Task: estimate the GGA-PBEsol result for Co3PdPt2 (Amm2, no. 38) (AFM, alternating (010) planes).
Answer: calculated electronic band gap 0.00 eV

Task: estimate the r²SCAN result for Sr4Sb2O (I4mm).
Answer: B0 42 GPa